DFT results

Calculations on gaseous NI (name: nitrogen monoiodide) with ωB97M-V without VV10//ωB97X-D3(BJ) (remark: not checked against measurements) yield a mean static electronic polarizability volume α′ of 6.22 Å3.
With ωB97M-V without VV10//ωB97X-D3(BJ), we obtain for gaseous YHCl2 (name: dichlorohydridoyttrium) (remark: not checked against measurements) a mean static electronic polarizability volume α′ of 10.4 Å3.